Computed values

ruthenium monoboride (RuB) in Immm, (100) slab, 7.2 Å thick film by r²SCAN → surface energy 2.73 J/m2
FePt2Au(110) in P4/mmm, 5.9 Å thick film by PBEsol → surface energy 2.05 J/m2
Cs3H2F in I4/mmm, (110) surface, 6.1 Å film by PBEsol → surface energy 0.10 J/m2
Cd3S2Te(10-10) in P63mc, 7.4 Å thick film by HISS (remark: doubtful: it includes the strain energy of another functional's geometry) → surface energy 0.27 J/m2